Computed values

a-SiO2 surface at a coverage of 4.1 F nm⁻², etch step (*O)2SiF2 + HF(g) + H2O(g) → (*O)SiF3 + *OH + H2O(g) (HF breaking the Si-O back bond, with H2O as the proton's relay), 1.45 nm² slab cell, reaction at the Si with starting bonds of 1.56 and 1.58 Å to F and 1.60 and 1.61 Å to O, of which the 1.61 Å one is cleaved / r²SCAN+rVV10 (remark: one edge is a state of the slab's back; one patch of a glass that a learned potential made; one site of one small amorphous model; the surface is metastable, as it has a lower form) / pre-reaction highest occupied energy level of the slab with respect to vacuum: -8.84 eV / vacuum-referenced lowest unoccupied eigenvalue of the slab prior to the step: -2.35 eV / slab HOMO energy vs. vacuum after reaction, with any gas-phase product removed: -8.74 eV / lowest unoccupied energy level of the slab relative to vacuum after the reaction step and removal of any gaseous product: -2.25 eV